Calculated properties

A substitutional aluminum impurity at the magnesium site adjacent to a substitutional nitrogen impurity at the oxygen site in periclase (magnesium oxide) (charge 0, atom: Mg with 1 N at 2.07 Å and 5 O at 2.11 to 2.14 Å, 2.1 Å from the defect) was studied in PBEsol ΔSCF on r2SCAN geometries (remark: such values missed their lab check, which had only other elements; the frozen core may make Mg's shifts 10 to 20% too large), where its binding-energy shift of the Mg 2p photoemission peak from its position in the defect-free material equals -0.50 eV.